DFT results

Formula  Symmetry  System  Theory  Result
BiSO3F  P21/m  (010) surface, 7.1 Å film  DFT-r2SCAN  electron affinity χ 2.88 eV
orthorhombic PbClBr (110)  Pnma, No. 62  t$_{film}$ = 7.8 Å  DFT-HSE06  E$_{vac}$ − E$_{VBM}$ 7.39 eV